{"formula": "isolated neutral Mn–Ni atom pair", "case": "state: lowest found, energy reference: free atoms", "xc": "scalar-relativistic CCSD(T)", "remark": "not checked against measurements", "interaction energy (0.25 Å apart) [eV]": 7581.3, "interaction energy (0.3 Å apart) [eV]": 4888.6, "interaction energy (0.35 Å apart) [eV]": 3328.4, "interaction energy (0.4 Å apart) [eV]": 2363.8, "interaction energy (0.45 Å apart) [eV]": 1635.4, "interaction energy (0.6 Å apart) [eV]": 583.0}
{"formula": "isolated neutral Rb–Cd atom pair", "case": "state: lowest found, energy reference: free atoms", "xc": "scalar-relativistic Hartree-Fock", "remark": "not checked against measurements", "interaction energy (0.3 Å apart) [eV]": 10587.5, "interaction energy (0.35 Å apart) [eV]": 7214.5, "interaction energy (0.4 Å apart) [eV]": 5106.3, "interaction energy (0.45 Å apart) [eV]": 3593.2, "interaction energy (0.5 Å apart) [eV]": 2604.5, "interaction energy (0.6 Å apart) [eV]": 1485.1}
{"formula": "an isolated pair of neutral Si and Zr atoms", "case": "lowest electronic state found, relative to the separate atoms", "xc": "scalar-relativistic PBE0", "remark": "not checked against measurements", "interaction energy (1.8 Å apart) [eV]": 0.463, "interaction energy (2 Å apart) [eV]": -1.966, "interaction energy (2.2 Å apart) [eV]": -2.676}
{"formula": "isolated neutral Ne–Nb atom pair", "case": "state: lowest found, energy reference: free atoms", "xc": "scalar-relativistic Hartree-Fock", "remark": "not checked against measurements", "interaction energy (0.2 Å apart) [eV]": 7817.7, "interaction energy (0.25 Å apart) [eV]": 4880.3, "interaction energy (0.3 Å apart) [eV]": 3184.0, "interaction energy (0.35 Å apart) [eV]": 2170.4, "interaction energy (0.4 Å apart) [eV]": 1541.6, "interaction energy (0.45 Å apart) [eV]": 1132.4}
{"formula": "isolated neutral V–Au atom pair", "case": "state: lowest found, energy reference: free atoms", "xc": "scalar-relativistic ωB97M-V", "remark": "not checked against measurements", "interaction energy (2.2 Å apart) [eV]": -1.670}
{"formula": "isolated neutral V–Mn atom pair", "case": "state: lowest found, energy reference: free atoms", "xc": "scalar-relativistic ωB97M-V", "remark": "not checked against measurements", "interaction energy (0.2 Å apart) [eV]": 10697.7, "interaction energy (0.25 Å apart) [eV]": 6557.3, "interaction energy (0.3 Å apart) [eV]": 4193.6, "interaction energy (0.35 Å apart) [eV]": 2811.5, "interaction energy (0.4 Å apart) [eV]": 1974.5, "interaction energy (0.45 Å apart) [eV]": 1439.9}
{"formula": "isolated neutral Nb–I atom pair", "case": "state: lowest found, energy reference: free atoms", "xc": "scalar-relativistic LDA", "remark": "not checked against measurements", "interaction energy (0.8 Å apart) [eV]": 619.0, "interaction energy (0.9 Å apart) [eV]": 393.2, "interaction energy (1 Å apart) [eV]": 259.6, "interaction energy (1.1 Å apart) [eV]": 174.0, "interaction energy (1.2 Å apart) [eV]": 116.9, "interaction energy (1.3 Å apart) [eV]": 79.21}
{"formula": "isolated neutral Ni–Zr atom pair", "case": "state: lowest found, energy reference: free atoms", "xc": "scalar-relativistic ωB97M-V", "remark": "not checked against measurements", "interaction energy (0.6 Å apart) [eV]": 995.9, "interaction energy (0.7 Å apart) [eV]": 538.4, "interaction energy (0.8 Å apart) [eV]": 299.5, "interaction energy (0.9 Å apart) [eV]": 173.6, "interaction energy (1 Å apart) [eV]": 103.6, "interaction energy (1.1 Å apart) [eV]": 62.33}
{"formula": "isolated neutral O–K atom pair", "case": "state: lowest found, energy reference: free atoms", "xc": "scalar-relativistic r²SCAN", "remark": "not checked against measurements", "interaction energy (0.8 Å apart) [eV]": 74.12, "interaction energy (0.9 Å apart) [eV]": 42.28, "interaction energy (1 Å apart) [eV]": 24.63, "interaction energy (1.1 Å apart) [eV]": 14.67, "interaction energy (1.2 Å apart) [eV]": 8.854, "interaction energy (1.3 Å apart) [eV]": 5.200}
{"formula": "isolated neutral V–Br atom pair", "case": "state: lowest found, energy reference: free atoms", "xc": "scalar-relativistic MP2", "remark": "not checked against measurements; less sure, as one determinant describes the pair poorly", "interaction energy (1.6 Å apart) [eV]": 5.791, "interaction energy (2 Å apart) [eV]": -2.458}
{"formula": "isolated neutral Mo–Pd atom pair", "case": "state: lowest found, energy reference: free atoms", "xc": "scalar-relativistic PBE0", "remark": "not checked against measurements", "interaction energy (1.3 Å apart) [eV]": 45.29, "interaction energy (1.4 Å apart) [eV]": 27.82, "interaction energy (1.5 Å apart) [eV]": 17.05, "interaction energy (1.6 Å apart) [eV]": 10.47, "interaction energy (1.8 Å apart) [eV]": 3.048, "interaction energy (2 Å apart) [eV]": 0.079}
{"formula": "an isolated pair of neutral Rb and Pt atoms", "case": "lowest electronic state found, relative to the separate atoms", "xc": "scalar-relativistic r²SCAN", "remark": "not checked against measurements", "interaction energy (0.35 Å apart) [eV]": 9806.0, "interaction energy (0.4 Å apart) [eV]": 6757.2, "interaction energy (0.45 Å apart) [eV]": 4758.0, "interaction energy (0.5 Å apart) [eV]": 3376.6, "interaction energy (0.6 Å apart) [eV]": 1797.2, "interaction energy (0.7 Å apart) [eV]": 1037.4}
{"formula": "an isolated pair of neutral Ga and Tc atoms", "case": "lowest electronic state found, relative to the separate atoms", "xc": "scalar-relativistic LDA", "remark": "not checked against measurements", "interaction energy (2.2 Å apart) [eV]": -2.960}
{"formula": "Zn–Zn pair (neutral atoms, isolated)", "case": "state: lowest found, energy reference: free atoms", "xc": "scalar-relativistic PBE0", "remark": "not checked against measurements", "interaction energy (0.6 Å apart) [eV]": 773.5, "interaction energy (0.7 Å apart) [eV]": 455.2, "interaction energy (0.8 Å apart) [eV]": 271.8, "interaction energy (0.9 Å apart) [eV]": 167.3, "interaction energy (1 Å apart) [eV]": 102.6, "interaction energy (1.1 Å apart) [eV]": 63.30}
{"formula": "isolated neutral Mg–Re atom pair", "case": "state: lowest found, energy reference: free atoms", "xc": "scalar-relativistic MP2", "remark": "not checked against measurements; lacks spin-orbit coupling, which matters here; less sure, as one determinant describes the pair poorly", "interaction energy (2.4 Å apart) [eV]": 1.118, "interaction energy (2.6 Å apart) [eV]": 0.617}
{"formula": "isolated neutral Sr–Hf atom pair", "case": "state: lowest found, energy reference: free atoms", "xc": "scalar-relativistic r²SCAN", "remark": "not checked against measurements", "interaction energy (0.8 Å apart) [eV]": 566.0, "interaction energy (0.9 Å apart) [eV]": 351.3, "interaction energy (1 Å apart) [eV]": 223.0}
{"formula": "isolated neutral N–Ne atom pair", "case": "state: lowest found, energy reference: free atoms", "xc": "scalar-relativistic LDA", "remark": "not checked against measurements", "interaction energy (2.2 Å apart) [eV]": 0.104, "interaction energy (2.4 Å apart) [eV]": 0.009, "interaction energy (2.6 Å apart) [eV]": -0.021}
{"formula": "isolated neutral Ni–Os atom pair", "case": "state: lowest found, energy reference: free atoms", "xc": "scalar-relativistic PBE0", "remark": "not checked against measurements", "interaction energy (0.8 Å apart) [eV]": 409.9, "interaction energy (0.9 Å apart) [eV]": 237.7}
{"formula": "an isolated pair of neutral Al and Sc atoms", "case": "lowest electronic state found, relative to the separate atoms", "xc": "scalar-relativistic r²SCAN", "remark": "not checked against measurements", "interaction energy (1.6 Å apart) [eV]": 6.034, "interaction energy (1.8 Å apart) [eV]": 2.631, "interaction energy (2 Å apart) [eV]": 0.544, "interaction energy (2.2 Å apart) [eV]": -0.685, "interaction energy (2.4 Å apart) [eV]": -1.257}
{"formula": "isolated neutral B–Bi atom pair", "case": "state: lowest found, energy reference: free atoms", "xc": "scalar-relativistic LDA", "remark": "not checked against measurements", "interaction energy (0.2 Å apart) [eV]": 6611.2, "interaction energy (0.25 Å apart) [eV]": 4125.7, "interaction energy (0.3 Å apart) [eV]": 2722.2, "interaction energy (0.35 Å apart) [eV]": 1854.4, "interaction energy (0.4 Å apart) [eV]": 1306.1, "interaction energy (0.45 Å apart) [eV]": 948.7}
{"formula": "isolated neutral Co–Br atom pair", "case": "state: lowest found, energy reference: free atoms", "xc": "scalar-relativistic CCSD(T)", "remark": "not checked against measurements", "interaction energy (0.9 Å apart) [eV]": 169.5, "interaction energy (1 Å apart) [eV]": 102.2, "interaction energy (1.1 Å apart) [eV]": 63.12, "interaction energy (1.2 Å apart) [eV]": 38.86, "interaction energy (1.3 Å apart) [eV]": 23.71, "interaction energy (1.4 Å apart) [eV]": 13.99}
{"formula": "an isolated pair of neutral Sc and Tc atoms", "case": "lowest electronic state found, relative to the separate atoms", "xc": "scalar-relativistic PBE0", "remark": "not checked against measurements", "interaction energy (0.6 Å apart) [eV]": 888.6, "interaction energy (0.7 Å apart) [eV]": 522.2, "interaction energy (0.8 Å apart) [eV]": 300.0, "interaction energy (0.9 Å apart) [eV]": 174.4, "interaction energy (1 Å apart) [eV]": 103.3, "interaction energy (1.1 Å apart) [eV]": 61.39}
{"formula": "isolated neutral Rh–Hf atom pair", "case": "state: lowest found, energy reference: free atoms", "xc": "scalar-relativistic MP2", "remark": "not checked against measurements; lacks spin-orbit coupling, which matters here; far from CCSD(T), as second order isn't enough", "interaction energy (1.4 Å apart) [eV]": 20.66, "interaction energy (1.5 Å apart) [eV]": 8.484, "interaction energy (1.6 Å apart) [eV]": 1.046, "interaction energy (1.8 Å apart) [eV]": -5.872, "interaction energy (2 Å apart) [eV]": -7.510}
{"formula": "isolated neutral C–Ga atom pair", "case": "state: lowest found, energy reference: free atoms", "xc": "scalar-relativistic MP2", "remark": "not checked against measurements", "interaction energy (0.9 Å apart) [eV]": 45.96, "interaction energy (1 Å apart) [eV]": 28.81, "interaction energy (1.1 Å apart) [eV]": 17.42, "interaction energy (1.2 Å apart) [eV]": 9.786, "interaction energy (1.3 Å apart) [eV]": 4.859, "interaction energy (1.4 Å apart) [eV]": 2.408}